Compound & Space group & Method & Result \\
\hline
C14H14O6 & P-1 & r2SCAN+rVV10 & closest H–O contact distance 0.98 Å; closest C–H contact distance 1.08 Å; closest C–O contact distance 1.21 Å; minimum C–C interatomic distance 1.37 Å \\
Hf$_2$NbRu$_3$ & P4/mmm, No. 123 & DFT-r2SCAN & closest Nb–Ru contact distance 2.76 Å; closest Hf–Ru contact distance 2.78 Å \\
Ba$_3$Ga$_8$ & Immm, No. 71 & DFT-r2SCAN & minimum Ga–Ga interatomic distance 2.54 Å; closest Ba–Ga contact distance 3.39 Å \\
CsF$_6$LiNb & P312, No. 149 & DFT-r2SCAN & closest Nb–F contact distance 1.99 Å; closest Li–F contact distance 2.03 Å; closest Cs–F contact distance 3.00 Å \\